Computed values

| Crystal | Space group | Case | Theory | Remark | net spin magnetisation per cell [μB] | Maximum local spin moment [μB] |
|---|---|---|---|---|---|---|
| trigonal In₂Al₄P₅Sb | P3m1 | neutral Al vacancy (VAl) (site 4 of 4), calculated in a cell of 36 atoms | DFT (LDA) | doubtful: the moment doesn't fit the electron count, so bands are partly filled on this k-mesh | 1.224 | 0.277 |
| monoclinic lithium chromium chloride Li₂CrCl₄ | C2/c | substitutional Cd impurity at the Li site (CdLi) (6-fold site), on 1 of 8 sublattice sites | LAK | not the ground state | 17 | 4.010 |
| Pd3Bi2MnO8 | P-1 | Sb substituting for Bi, 1 in 4 | HSE12s | - | 6 | 2.984 |
| trigonal barium iridium platinum oxide BaIrPtO₆ | P312 | neutral O vacancy (VO), calculated in a cell of 27 atoms | BLYP | doubtful: the moment doesn't fit the electron count, so bands are partly filled on this k-mesh | 6.723 | 1.173 |
| olivine cobalt(III) phosphate | - | substitutional Ir impurity at the Co site (IrCo), on 1 of 8 sublattice sites | DFT-PBEsol | not the ground state | 28 | 2.874 |
| Ca5MnSe6 | C2/m | As substituting for Se (site 2 of 2), 1 in 18 | DFT-r2SCAN | - | 14 | 4.629 |
| trigonal lithium ruthenium fluoride LiRuF₆ | P312 | neutral native F interstitial (Fᵢ), calculated in a cell of 24 atoms | TASK | - | 8 | 2.263 |
| rhombohedral rubidium actinium indium bromide RbAcIn₂Br₆ | R3 | substitutional Hg impurity at the In site (HgIn) (site 1 of 2), on 1 of 6 sublattice sites | DFT-r2SCAN | - | 1 | 0.378 |
| skippenite (Bi2Se2Te) | R-3m | P substituting for Se, 1 in 14 | r2SCAN+rVV10 | doubtful | 0.500 | 0.135 |
| MgHgZnS3 | P3m1 | In substituting for Hg (site 2 of 2), 1 in 8 | DFT-r2SCAN | doubtful: the moment doesn't fit the electron count, so bands are partly filled on this k-mesh | 0.652 | 0.037 |
| trigonal MoVSe₃Te | P3m1 | substitutional Sb impurity at the vanadium site (Sb_V), on 1 of 4 sublattice sites | DFT-HSE06 | - | 3.981 | 1.522 |
| LaAg3Sb2 | P-3m1 | neutral La-on-Ag antisite (6-fold site), 36-atom cell | DFT-PBEsol | doubtful | 0.351 | 0.039 |
| cubic monocalcium silicate perovskite | - | substitutional Y impurity at the Ca site (YCa), 25% Y-doped | DFT (LDA) | doubtful | 0.219 | 0.040 |
| MgMn5O8 | I-4m2 | Fe substituting for Mn (site 1 of 2), 1 in 10 | DFT (LDA) | not the ground state; doubtful: the moment doesn't fit the electron count, so bands are partly filled on this k-mesh | 40.67 | 4.405 |
| Mg2InAl3O8 | C2/m | neutral Mg vacancy, 28-atom cell | DFT-PBEsol | - | 2 | 0.352 |
| cubic SrCaPt intermetallic | F-43m | neutral Pt vacancy (VPt), calculated in a cell of 48 atoms | DFT (LDA) | doubtful: a missing or small moment may come from starting with too little spin, or none | 0.000 | 0.000 |